Simulation summary

ZnCd2In3P3Se3 (space group Cm) by PET-MAD-S 1.6 (machine-learned potential) → v_t (polycrystal) 2.188 km/s, Θ_D (elastic) 245.6 K
MgNiIn (space group Pnma), (100) surface, 8.5 Å film by GGA-PBEsol → N(E) within ~0.2 eV of E_F 0.710 states/eV per atom
Be2MgP2 (11-20) (space group P-3m1), 5.4 Å slab by r2SCAN meta-GGA → E_surf 1.02 J/m²
LiIn2BiSe2 (space group I-4m2) by r2SCAN meta-GGA → G_H 15.22 GPa, VRH Young's modulus 39.66 GPa, C11 66.79 GPa, C12 18.50 GPa, C13 26.72 GPa, C33 35.45 GPa
CuLi5O4 (100) (space group C2/m), 8.9 Å slab by TM → E_vac − E_CBM 4.46 eV
AlCuPt2 (space group P4/mmm), Fe_Al, site fraction 1/8 by r2SCAN meta-GGA → lattice constant a 3.969 angstrom, c lattice constant 3.492 angstrom, mean distance between the dopant and its 12 nearest neighbours 2.696 angstrom, atomic volume change ΔΩ/Ω_0 0.003 %
Hf4Zr2CN5 (space group C2/m), (010) surface, 14.5 Å film by r2SCAN meta-GGA → N(E) within ~0.2 eV of E_F 0.356 states/eV per atom
Co2LaBP (space group I4mm), Y_La, site fraction 1/5 by MS-B86bl → N(E) within ~0.4 eV of E_F 0.530 states/eV per atom
LaMg4Ca3 (110) (space group P4/mmm), 8.3 Å slab by GGA-PBEsol → E_surf 0.70 J/m²
Al4AsSb3 (space group P3m1), V_Sb^× (site 2 of 3), calculated in a cell of 72 atoms by HSE06 hybrid DFT → largest single-site spin moment (m_max) 0.061 μB
KNaMnH6 (space group F-43m) by r2SCAN meta-GGA → heat of formation -0.18 eV per atom
Ni4PtFe2 (010) (space group Cm), 3.9 Å slab by GGA-PBEsol → magnetic moment per atom 1.34 μ_B/atom
Sn3Sb2As (space group I4/mmm), Sn_As^×, 30-atom supercell, elemental reference states by r2SCAN meta-GGA → ΔE_f 0.32 eV
Sn2GaNb5 (space group C2/c), V_Sn^×, calculated in a cell of 32 atoms by r2SCAN meta-GGA → N(E) within ~0.4 eV of E_F 0.632 states/eV per atom
alpha-SrGeP2O8 by DD-RSH-CAM → calculated max. energy gap near E_F 9.236 eV, calculated HOMO-LUMO energy gap ΔE_HL 9.236 eV
B2 GaCo (space group Pm-3m), Ge_Co, site fraction 1/16 by r2SCAN meta-GGA (remark: doubtful: the cells may be in different spin or electronic states, so their differences needn't come from the stated change) → atomic volume change ΔΩ/Ω_0 4.263 %
CdBiS2Cl (space group C2/m), Te substituting for Cl, 1 in 6 by GGA-PBEsol (remark: doubtful) → calculated max. energy gap near E_F 1.329 eV
Ba2Cu4Zn5 (space group C2/m), (100) surface, 5.1 Å film by HSE06 hybrid DFT → E_vac − E_F 2.11 eV
V4AlS8 (space group F-43m), Se substituting for S (4-fold site), 1 in 16 by r2SCAN+D3(BJ) → ΔE_sub -0.98 eV
SnGa6AgCa2 (space group C222), Ba_Ca, site fraction 1/6 by r2SCAN meta-GGA → N(E) within ~0.4 eV of E_F 0.230 states/eV per atom
Pd2AuAg2In2 (space group C2/m), neutral B interstitial, 28-atom cell, from the pure elements by r2SCAN meta-GGA → ΔE_f 1.46 eV
Al3Mg2B10 (space group P6/mmm) by r2SCAN meta-GGA → N(E) within ~0.4 eV of E_F 0.087 states/eV per atom
PdZrGe (space group Pnma) by GGA-PBEsol → heat of formation -0.98 eV per atom
TiHf4C5 (space group I4/m), Ta_Ti, site fraction 1/4 by r2SCAN+SOC → N(E) within ~0.4 eV of E_F 0.130 states/eV per atom
BiAt (space group C2/m), neutral At vacancy (site 2 of 2), 24-atom cell by r2SCAN+D3(BJ) → mean outward relaxation of the nearest neighbours around the defect -0.140 angstrom, greatest distance moved by any host atom 0.392 angstrom
IrCoSb2O8 (space group P-1) by r2SCAN meta-GGA → V/N 11.2 A^3/atom
TlLi2Cl3 (010) (space group Immm), 12.8 Å slab by r2SCAN+SOC → E_surf 0.16 J/m²
BiTi2Hf2Sb (100) (space group I4mm), 5.9 Å slab by HISS → calculated band gap 0.00 eV
Ti2NiO5 (space group Cmcm) by r2SCAN+rVV10 → largest single-site spin moment (m_max) 1.650 μB
CdPb5S6 (space group C2/m), In_Pb (site 3 of 3), site fraction 1/15 by r2SCAN meta-GGA → lattice constant a 7.215 angstrom, lattice parameter b 12.41 angstrom, c lattice constant 7.219 angstrom, mean distance between the dopant and its 6 nearest neighbours 2.856 angstrom, atomic volume change ΔΩ/Ω_0 -1.064 %
Sn2NbS6 (space group R-3), Sn_i^×, calculated in a cell of 36 atoms by HSE06+D3(BJ) → N(E) within ~0.4 eV of E_F 0.222 states/eV per atom
Sc2AsSe (space group P4/mmm), neutral Ar interstitial, 32-atom cell, from the pure elements by r2SCAN+SOC (remark: doubtful: it includes the strain energy of another functional's geometry) → ΔE_f 7.91 eV